[r²SCAN+U] Ca3Cr2O7 [I4/mmm]: electron density-of-states effective mass = 22 m_e, effective density of states for electrons at T = 300 K = 2.6e+21 cm⁻³, CB1–CB2 separation within the CBM spin channel = 0.00 eV, hole mass = 2.4 m_e, density of states effective mass of holes = 3.8 m_e, VB effective density of states at 300 K = 1.8e+20 cm⁻³